Computed values

LDA run on In2S3 (indium sulfide) (C2/m) finished: calculated smallest direct gap = 0.582 eV [lab value: In2S3 (β, I41/amd): smallest direct gap = 2.03 eV (300 K, optical)]
r2SCAN run on CaS2 (calcium disulfide) (C2/c) finished: mean first-shell distance ⟨R⟩ for the S site = 2.118 Å
HSE12s run on ordered Cd0.4Hg0.6S0.6Se0.4 (Imm2), under biaxial strain of +2.4% in the (001) plane, other dimensions fixed finished: calculated smallest direct gap = 0.761 eV, strain energy Es = 11.14 meV/atom, ⟨σ∥⟩ (tension positive) = 2.615 GPa
PBEsol run on pyrite-type SiN2, uniaxial strain ε = +1% along [110] finished: lowest q = 0 optical phonon frequency ν_opt (minus sign if imaginary) = 397.8 cm⁻¹, mean clamped-ion dielectric constant = 5.609, mean long-wavelength refractive index = 2.368